amorphous-phase HfO2, θ(F) = 6.7 nm⁻², ligand transfer F* + CCl4 → Cl* + CFCl3, which hands Cl to a top Hf atom (originally bonded to 5 F and 1 O), in-plane supercell area: 1.19 nm2 by r²SCAN+rVV10 (remark: one patch of a glass that a learned potential made; the surface is metastable, as it has a lower form) -> equilibrium length of the newly formed Cl-Hf bond in the optimized product structure 2.35 Å